VCrRu10 (space group P1) | DFT-r2SCAN | volume 13 Å³ per atom
zircon-type LuVO4 (space group I41/amd), Gd substituting for V, 1 in 6 | DFT-PBEsol | total magnetic moment per cell 5 μ_B | max. atomic spin moment ms 6.363 μ_B
monoclinic NaLiTiCrSe4 (space group P2/m) | DFT-r2SCAN | volume 20 Å³ per atom
monoclinic Be2Sn2P3As (space group C2), In atom occupying a Sn lattice site, site fraction 1/8 | mTASK | calculated largest Eg near the Fermi energy 1.398 eV | calculated ε(lowest unoccupied) − ε(highest occupied) 0.000 eV
rhombohedral SbAt3 (space group R-3), two-dimensional structure, layer count 2 | rVV10 | harmonic average of the effective mass of holes over crystal directions 1.255 m_0
monoclinic Sc2C3N6 (space group C2/m) | DFT-HSE06 | calculated largest Eg near the Fermi energy 2.902 eV | calculated ε(lowest unoccupied) − ε(highest occupied) 2.902 eV
B2 CoFe (space group Pm-3m), As substituting for Co, 1 in 16 | DFT-PBEsol | lattice constant a 2.803 angstrom | average distance from the dopant site to its 8 nearest neighbors 2.422 angstrom | relative change in volume per atom 0.130 %
tetragonal Li2V2Os2SnPb (space group P-4m2) | DFT-HSE06 | calculated energy band gap 0.7 eV
rhombohedral GST427, neutral Te vacancy (site 2 of 4), 52-atom supercell | DFT-HSE06 | calculated ε(lowest unoccupied) − ε(highest occupied) 0.124 eV
Na4UO5 (space group I4/m), (001) surface, 6.9 Å film | HISS+SOC | E_vac − E_VBM 5.1 eV
orthorhombic WMoGe4 (space group Cmmm), neutral W vacancy, 36-atom supercell | DFT-PBEsol | electronic DOS in a window of about ±0.4 eV centered on the Fermi energy 0.222 states/eV per atom
trigonal CsRb3K2As2 (space group P3m1), Ge atom occupying an As lattice site (next to 1 Cs, 3 K and 7 Rb), site fraction 1/8 | DFT-PBEsol | electronic DOS in a window of about ±0.4 eV centered on the Fermi energy 0.594 states/eV per atom
Ti2Au (space group I4/mmm), (001) surface, 22.3 Å film | vdW-DF-cx | electronic DOS in a window of about ±0.2 eV centered on the Fermi energy 1.028 states/eV per atom
tetragonal Cs2VF4 (space group I4/mmm), S atom occupying a F lattice site (next to 1 V), site fraction 1/20 | DFT-r2SCAN (remark: not the ground state) | total magnetic moment per cell 14 μ_B
orthorhombic Y2FeIrGa4 (space group Amm2), (010) face, 8.4 Å thick | DFT-r2SCAN (remark: not the ground state) | electronic DOS in a window of about ±0.2 eV centered on the Fermi energy 0.541 states/eV per atom | spin polarization near EF -11.12 % | max. atomic spin moment ms 2.979 μ_B
trigonal La3P2S (space group P-3m1), (11-20) face, 4.2 Å thick | DFT-HSE06 | calculated energy band gap 0.0 eV
orthorhombic MnCo3B2 (space group Fmm2), (110) face, 7.2 Å thick | HSE03 | magnetic moment per atom 1.3 μB per atom
hexagonal WMo3S4Te4 (space group P-6m2), Br atom occupying a S lattice site (next to 3 Mo), site fraction 1/16 | r2SCAN+rVV10 | energy of substitution 1.1 eV
Sr3PtGa3Ge2 (space group P-62m) | N12 (remark: doubtful) | electronic DOS in a window of about ±0.2 eV centered on the Fermi energy 0.368 states/eV per atom
cubic Li4Cl3Br (space group Pm-3m), Pb atom occupying a Li lattice site (next to 6 Cl), site fraction 1/32 | DFT-HSE06 | calculated largest Eg near the Fermi energy 4.887 eV | total magnetic moment per cell 1 μ_B | max. atomic spin moment ms 0.321 μ_B
A15 Nb3Ga | DFT (LDA) (remark: doubtful: it includes the strain energy of another functional's geometry) | ΔEf -0.2 eV atom⁻¹
PdNi4, slab cut parallel to the (100) plane, approx. thickness: 7 Å, orientation: {211} (parent cubic basis) | DFT-r2SCAN | magnetic moment per atom 0.7 μB per atom
Sc2Au2Zn3 (space group C2/m) | PET-OMAD-S (machine-learned potential) | volume 17 Å³ per atom
orthorhombic Sn2Si2CGe3 (space group Cmm2) | optB88-vdW | electronic DOS in a window of about ±0.4 eV centered on the Fermi energy 0.056 states/eV per atom
hexagonal LaFe (space group P6_3/mmc), neutral Fe vacancy (site 1 of 2), 32-atom supercell | DFT-PBEsol | electronic DOS in a window of about ±0.4 eV centered on the Fermi energy 1.269 states/eV per atom | spin polarization near EF -8.84 % | total magnetic moment per cell 16.48 μ_B | max. atomic spin moment ms 1.445 μ_B
monoclinic TaMo3Se6Te2 (space group Cm), neutral Te vacancy (next to 1 Mo and 2 Ta), 24-atom supercell | HSEsol (remark: doubtful: the average over energy may be far from the value at the Fermi level itself, and can even change the other way) | electronic DOS in a window of about ±0.4 eV centered on the Fermi energy 0.099 states/eV per atom
hexagonal CoAl3 (space group P6_3/mmc), (0001) face, 11.2 Å thick | DFT-HSE06 | electronic DOS in a window of about ±0.2 eV centered on the Fermi energy 0.496 states/eV per atom
tetragonal La2Ir4Sn3Ge (space group P-4m2), neutral Sn vacancy (4-fold site), 30-atom host supercell, chemical potentials taken from the elemental phases | DFT-r2SCAN | defect formation energy 1.0 eV
B2 IrAl (space group Pm-3m) | r2SCAN+rVV10 | electronic DOS in a window of about ±0.4 eV centered on the Fermi energy 0.332 states/eV per atom
Mg2TiAu3 (space group P4/mmm), (101) surface, 6.0 Å film | DFT-PBEsol | magnetic moment per atom 0.2 μB per atom
hexagonal NbW3CN3 (space group P-6m2), Sb atom occupying a W lattice site, site fraction 1/9 | DFT-PBEsol | electronic DOS in a window of about ±0.4 eV centered on the Fermi energy 0.355 states/eV per atom
rhombohedral GaAl6P6As (space group R3m), neutral P vacancy (site 2 of 6), 42-atom supercell | HISS | calculated ε(lowest unoccupied) − ε(highest occupied) 0.000 eV